Simulation summary

- bare (110)-oriented molybdenum surface, O atom (bonded to C and Hf, and to Mo of the surface; one of 3 alike) of intact adsorbed Hf(OMe)4, coverage 0.89 per nm²: r²SCAN+rVV10 bond length O-C 1.42 Å, bond length O-Hf 2.12 Å, bond length O-Mo (to the surface) 2.11 Å, height above the adsorbate-free surface's top heavy atom 2.3 Å
- SiO$_2$ (amorphous, Si-CH$_3$ coverage 4.1 nm⁻²), O atom (in C11H20O2; bonded to C, and to Si of the surface; accepting an H bond from O) of reacted 2,2,6,6-tetramethyl-3,5-heptanedione (enol) (turned into C12H23O2 (with CH3 from the slab, on Si)), coverage 0.34 per nm²: r²SCAN+rVV10 (remark: one small patch, and a learned potential made the glass; other products may be lower) bond length O-C 1.45 Å, bond length O-Si (to the surface) 1.61 Å, hydrogen-bond length from H to its acceptor (accepted from O) 1.75 Å, height above the adsorbate-free surface's top heavy atom -0.7 Å
- 4H-SiC, nearest-neighbor O$_\text{i}$–O$_\text{i}$ pair, 4H polytype, charge -2, Cs symmetry: PBEsol at r²SCAN's lattice bond length O-C (at the defect) 1.429 Å, mean distance from O to 2 Si neighbours (for the defect's O nearest to Si) 1.786 Å
- (111)-oriented TiN with O on every N site of the next growth layer and H attached to one of every three such O atoms, O atom (in C4H8O; bonded to C, and to 3 Ti of the surface) of reacted butanal (turned into C4H9O2 (with OH from the slab, on Ti)), coverage 1.08 per nm²: r²SCAN+rVV10 (remark: an idealized termination; other products may be lower) bond length O-C 1.51 Å, shortest bond length O-Ti (to the surface) 2.13 Å, longest bond length O-Ti (to the surface) 2.15 Å, height above the adsorbate-free surface's top heavy atom 0.1 Å
- bare, unpassivated (110) RuAl, O atom (in C4O4W; bonded to C; one of 2 alike) of reacted W(CO)6 (split into C4O4W (on Al and Ru) and 2 × CO (on Ru)), coverage 1.00 per nm²: r²SCAN+rVV10 (remark: other products may be lower) bond length O-C 1.14 Å, height above the adsorbate-free surface's top heavy atom 5.1 Å
- Cl-terminated Si(100)-(2×1) (one Cl per dimer atom), O atom (in C4H8O; bonded to C, and to Si of the surface) of reacted butanal (inserted into a surface Si-Si bond), coverage 0.85 per nm²: r²SCAN+rVV10 (remark: other products may be lower) bond length O-C 1.44 Å, bond length O-Si (to the surface) 1.64 Å, height above the adsorbate-free surface's top heavy atom -1.1 Å
- a-Al$_2$O$_3$ (7.2 OH/nm²), O atom (in C2F3O2; bonded to C; accepting 2 H bonds from O) of reacted CF3COOH (split into C2F3O2 (on Al) and H (on O)), coverage 0.90 per nm²: r²SCAN+rVV10 (remark: one small patch, and a learned potential made the glass; the surface is metastable, as it has a lower form; other products may be lower) bond length O-C 1.24 Å, shortest hydrogen-bond length from H to its acceptor (accepted from O) 1.62 Å, height above the adsorbate-free surface's top heavy atom 0.9 Å
- bare, unpassivated (100) MgO, O atom (bonded to C, and to Mg of the surface) of intact adsorbed acetic acid, coverage 0.71 per nm²: r²SCAN+rVV10 (remark: at best metastable, as a reacted form is lower) bond length O-C 1.21 Å, bond length O-Mg (to the surface) 2.17 Å, height above the adsorbate-free surface's top heavy atom 2.3 Å
- a-HfO$_2$ (6.7 OH/nm²), O atom (in CHO2; bonded to C, and to Hf of the surface; one of 2 alike) of reacted HCOOH (split into CHO2 (on Hf) and H (on O)), coverage 0.84 per nm²: r²SCAN+rVV10 (remark: one small patch, and a learned potential made the glass; other products may be lower) bond length O-C 1.25 Å, bond length O-Hf (to the surface) 2.37 Å, height above the adsorbate-free surface's top heavy atom -1.3 Å
- β-Si$_3$N$_4$(0001) surface with 6.0 NH$_2$ and 6.0 NH groups per nm², O atom (in C5H7O2, which has no bond to the surface; bonded to C; accepting 3 H bonds from N; one of 2 alike) of reacted acetylacetone (enol) (split into C5H7O2 (with no bond to the surface) and H (on N)), coverage 0.67 per nm²: r²SCAN+rVV10 (remark: other products may be lower) bond length O-C 1.26 Å, shortest hydrogen-bond length from H to its acceptor (accepted from N) 1.70 Å, height above the adsorbate-free surface's top heavy atom 1.5 Å
- bare CoSi2(111), ending in a Si-Co-Si trilayer, O atom (bonded to C, and to Si of the surface) of intact adsorbed COS, coverage 0.91 per nm²: r²SCAN+rVV10 (remark: at best metastable, as a reacted form is lower) bond length O-C 1.31 Å, bond length O-Si (to the surface) 1.78 Å, height above the adsorbate-free surface's top heavy atom 1.6 Å
- a-InGaZnO$_4$ (6.9 OH/nm²), O atom (bonded to C and Al, and to Ga of the surface) of intact adsorbed AlMe2(OiPr), coverage 0.86 per nm²: r²SCAN+rVV10 (remark: one small patch, and a learned potential made the glass; the surface is metastable, as it has a lower form; a bond of the surface opens) bond length O-C 1.45 Å, bond length O-Al 1.85 Å, bond length O-Ga (to the surface) 1.89 Å, height above the adsorbate-free surface's top heavy atom 0.6 Å
- O(2×2)/Ru(0001) surface with hcp-site O at 1/4 ML coverage, O atom (bonded to C and Hf; one of 2 alike) of intact adsorbed Hf(OMe)4, coverage 0.99 per nm²: r²SCAN+rVV10 bond length O-C 1.41 Å, bond length O-Hf 1.92 Å, height above the adsorbate-free surface's top heavy atom 3.0 Å
- bare (110)-oriented tungsten surface, O atom (in C5MoO5; bonded to C, and to W of the surface) of the adsorbed product of the step Mo(CO)6 → Mo(CO)5* + CO*, coverage 0.88 per nm²: r²SCAN+rVV10 (remark: the product may have lower forms) bond length O-C 1.31 Å, bond length O-W (to the surface) 2.06 Å, height above the adsorbate-free surface's top heavy atom 2.1 Å
- gaseous tris(acetylacetonato)rhodium (Rh(acac)3), O atom (bonded to C and Rh; one of 6 alike), isolated molecule: r²SCAN+rVV10 bond length O-C 1.27 Å, bond length O-Rh 2.00 Å
- gaseous tetrakis(tert-butoxo)hafnium (Hf(OtBu)4), O atom (bonded to C and Hf; one of 4 alike), isolated molecule: r²SCAN+rVV10 bond length O-C 1.41 Å, bond length O-Hf 1.92 Å